Within GGA-PBEsol, zeta′-SnAu5 (20 GPa) is found to have a minimum optical phonon frequency ω_min at the Γ point (imaginary modes negative) of 57.64 cm⁻¹.

Bi3AgO6 [#10] (same cell size and shape as CuBi3O6) was studied in DSH, where its computed lowest direct band-gap energy E_dir equals 2.128 eV.

Within LDA, SnZnCa [#186] (1 GPa) is found to have a computed Eg of 0.00 eV.

Within r²SCAN, Au3Ti2 [#129] is found to have a magnetization M of 0.11 μB/atom.

Within r2SCAN+rVV10, RuSeF [P3m1] (on the lattice of RuSF) (remark: without LO-TO splitting) is found to have a highest Γ-point phonon frequency of 332 cm⁻¹.

Within GGA-PBEsol, Ga3Co6Nb2Ta [#71] is found to have a formation energy per atom of -0.36 eV/atom.

Cs3Ag3P2 [R-3m] was studied in r2SCAN+D3(BJ)-ATM+SOC, where its volume per atom equals 31.1 Å3/atom.

NiVSi [#194] was studied in PET-OMat-S (machine-learned potential), where its formation energy per atom equals -0.49 eV/atom.

CuSi2P3 [Imm2] (at 9 GPa) was studied in HSE06, where its computed lowest direct band-gap energy E_dir equals 0.154 eV.

Within GGA-PBEsol, BeSrSbH [#156] is found to have a formation energy per atom of -0.63 eV/atom.

Within r2SCANh, ordered Sc0.5Al0.5N [#115] (8 GPa) is found to have a computed lowest direct band-gap energy E_dir of 4.125 eV.

ordered Ti0.5Hf0.5N [#166] was studied in WC, where its computed Eg equals 0.00 eV.